Crystal	Space group	Case	Method	Remark	DOS within ~0.2 eV of EF [states/eV per atom]
1T-TiSe2	P-3m1	sheet, 3 layers	LDA	-	0.320
ZrMoTe8	P422	(100) surface, 12.9 Å film	PBE	-	0.649
Sn	-	(110)-oriented film, about 10 Å thick, with In for the outermost Sn	LDA	-	0.546
WC-type NbN	-	(112̄0) surface plane, 5.9 Å film	rVV10	-	0.626
C1 Ge4 Si5	R3m	-	r2SCAN	-	0.061
As2 Mo1 Nb1	P2₁/m	(010) surface plane, 5.2 Å film	PBE	-	0.532
Mo5 W1	C2/m	(100) surface plane, 15.4 Å film	rev-vdW-DF2	-	0.666
Ca1 Ga2	-	(101̄0)-oriented film, about 8 Å thick, with Sn for the outermost Ga	PBEsol+D3(BJ)	doubtful	0.512